Simulation summary

## Sc<sub>4</sub>PdNi<sub>3</sub> (R-3m, #166)
MACE-MPA-0 (machine-learned potential) results
bulk modulus: 107 GPa

## MgNiO<sub>2</sub> (Pmmm, #47)
PET-OMat-S (machine-learned potential) results
bulk modulus: 160 GPa

## MnFe8Pd2Ni (Pmm2)
HSE12 results
density of states within about 0.4 eV of the Fermi level: 0.283 states/eV per atom
spin polarisation near the Fermi level: -44.18 %
largest spin moment on one atom: 3.724 μB

## Cu<sub>3</sub>CdSn<sub>2</sub>O<sub>6</sub> (P4mm, #99)
mTASK results
remark: doubtful: a missing or small moment may come from starting with too little spin, or none
density of states within about 0.4 eV of the Fermi level: 0.215 states/eV per atom

## Cr<sub>2</sub>Ta<sub>2</sub>C<sub>3</sub> (C2/m, #12)
r²SCAN results
elastic Debye temperature: 585.9 K

## Cr<sub>2</sub>Mo<sub>5</sub> (C2/m, #12)
r2SCAN+rVV10 results
formation energy: 0.14 eV/atom

## HgZn<sub>2</sub>S<sub>2</sub>Se (R3m, #160)
GGA-PBEsol results
remark: doubtful: the gap is so narrow that the bands may be crossed or inverted
computed smallest direct gap: 0.028 eV

## Pt<sub>3</sub>RuNi<sub>4</sub> (Pmm2, #25)
GGA-PBEsol results
volume: 12.7 Å³/atom

## Mn<sub>2</sub>Al<sub>2</sub>Si (P-3m1, #164)
HSE results
remark: doubtful
lowest optical phonon at the zone centre (negative if imaginary): 147.5 cm⁻¹

## Ti<sub>2</sub>TaNbCo<sub>2</sub>Al<sub>10</sub> (I4/mmm, #139)
MACE-MPA-0 (machine-learned potential) results
remark: doubtful: this method may have relaxed the cell to another structure than the given one
bulk modulus: 130 GPa

## beta-oxygen
rVV10 results
largest spin moment on one atom: 0.646 μB
energy relative to the C2/m structure: 4.48 meV/atom

## GeSi<sub>5</sub> (P-3m1, #164)
GFN1-xTB (tight binding) results
lowest optical phonon at the zone centre (negative if imaginary): 49.05 cm⁻¹